Computed values

monoclinic Bi7O5F11 (space group C2, no. 5) was studied in DFT-r2SCAN, where its energy required to separate the solid into free neutral atoms equals 3.90 eV per atom.

Within r2SCAN+rVV10, delta-Ni3Nb is found to have an energy required to separate the solid into free neutral atoms of 5.66 eV per atom.

γ-Ni2SiO4 was studied in DFT-r2SCAN, where its energy required to separate the solid into free neutral atoms equals 5.56 eV per atom.

orthorhombic VAg2I3O11 (space group Pbca, no. 61) was studied in DFT-r2SCAN, where its energy required to separate the solid into free neutral atoms equals 3.41 eV per atom.